Calculated properties

lonsdaleite-type Sn, -1.5% biaxial strain in the (0001) plane, other dimensions held by MACE-MPA-0 (machine-learned potential) => strain-induced change in total energy 4.458 meV/atom, mean in-plane stress (negative in compression) -1.402 GPa
Al₂TeSe (space group R3m), on the lattice of Ga2TeSe by GW (G₀W₀@r2SCAN) => theoretical Eg (direct) 2.271 eV
CuAuHf (space group P4/nmm) by TPSS => volume per atom 17 Å3/atom
Fe2RuZn3 (space group P4/mmm) by SevenNet-l3i5 (machine-learned potential) (remark: doubtful: it relaxed to a cell whose proportions differ from the given one's by over 8%) => C11 157.1 GPa, C12 189.1 GPa, C13 141.7 GPa, C33 329.4 GPa, C44 71.72 GPa
InZnRbBr₆ (space group P312) by optPBE-vdW => me* 0.52 m0
V₄Ba₅O₁₅ (space group P3̄m1) by PET-MAD-S 1.6+D3(BJ) (machine-learned potential) => compression modulus 116 GPa
L12 Pt3Ag (space group Pm-3m), +0.8% biaxial strain in the (001) plane by EAM (force field) => lowest optical phonon frequency at Γ (imaginary shown as negative) 97.73 cm⁻¹
Ti3C2Al (space group P63/mmc) by DFT (PBEsol) => theoretical Eg 0.0 eV; vs observed: band gap 0 eV (MAX phase, a metal, no gap)
Al₃B₂As₅ (space group R3m), on the lattice of Al3B2P5 by vdW-DF2 => theoretical Eg 0.9 eV
Ru₄Sr₂Si₂AsP (space group Amm2) by rev-vdW-DF2 => density of electronic states g(E) within roughly 0.4 eV on either side of the Fermi level 0.464 states/eV per atom, mixing energy relative to SrRu₂SiP and SrRu₂SiAs in the I4mm structure -0.033 meV/atom
MoY₆O₁₂ (space group R3̄), +3% uniaxial strain along [11-20], other dimensions held by r2SCAN meta-GGA => theoretical Eg 2.7 eV
Zr₂Pt₂GeSn (space group R3m), on the lattice of Ti2Pt2GeSn by HSE06 hybrid DFT => theoretical Eg (direct) 1.994 eV